First-principles data

[optB86b-vdW] ordered K0.25Na1.75O in P3m1 (remark: doubtful): hole mass (harmonic mean over directions) = 1.185 m_e
[revTPSS] FeC6Sn2N6 in P-3, sheet, 1 layer (remark: doubtful): hole mass (harmonic mean over directions) = 2.842 m_e